Within revTPSS, the Mo_Sb defect in BSbO4 (space group #141) (Mo doping level: 25%) is found to have a calculated largest gap near EF of 1.401 eV and a calculated energy separation between the highest filled and lowest empty states of 0.000 eV.